First-principles data

formula, symmetry, system, method, result
NbPO5, P4/nmm, "+1.6% biaxial strain in the (100) plane, other dimensions held", PBEsol, "E_strain 4.788 meV atom⁻¹; average in-plane normal stress (+ tensile, − compressive) 3.761 GPa"
rhombohedral antimony tritelluride, "R-3m, no. 166", "ε = +1.6% along [1-100], all other strain components zero", rVV10, E_strain 1.885 meV atom⁻¹; applied uniaxial stress (σ > 0 for tension) 1.090 GPa
Al2CaSrSi2O8F2, "C2, no. 5", (010)-plane biaxial strain: -2.25%, PET-OMAD-S (machine-learned potential), "E_strain 9.375 meV atom⁻¹; average in-plane normal stress (+ tensile, − compressive) -6.227 GPa"
Ga2Rb2SiGe, "P-6m2, no. 187", (0001)-plane biaxial strain: +1%, MACE-MPA-0 (machine-learned potential), "E_strain 1.856 meV atom⁻¹; average in-plane normal stress (+ tensile, − compressive) 0.963 GPa"
Al4NPAs2, "P-42m, no. 111", (001)-plane biaxial strain: -1%, MS2, "E_strain 1.809 meV atom⁻¹; average in-plane normal stress (+ tensile, − compressive) -1.587 GPa"
SnSiO4, Cmmm, +1.5% shear strain between [001] and [010], r2SCAN-L, E_strain 0.562 meV atom⁻¹; shear component of the stress tensor 1.199 GPa
GaInPAs, "Pmm2, no. 25", under uniaxial strain of -1.2% in the [001] direction, PBEsol, E_strain 0.788 meV atom⁻¹; applied uniaxial stress (σ > 0 for tension) -0.787 GPa
Fe2MnSi, "Fm-3m, no. 225", under uniaxial strain of +0.75% in the [001] direction, PET-OMat-S (machine-learned potential), E_strain 0.413 meV atom⁻¹; applied uniaxial stress (σ > 0 for tension) 1.645 GPa